Calculated properties

1. Ir(1,1,1,5,5,5-hexafluoro-2,4-pentanedionate)(CO)2 on Ir(100), hfac: hexafluoroacetylacetonate: rev-vdW-DF2 shortest Ir-Ir bond length at the adsorbate/surface interface 2.70 Å, shortest C–Ir bond length between adsorbate and surface 1.99 Å, shortest O–Ir bond length between adsorbate and surface 2.05 Å, longest Ir-C bond length in the adsorbate 2.04 Å, longest C-O bond length in the adsorbate 1.41 Å, longest Ir-O bond length in the adsorbate 2.27 Å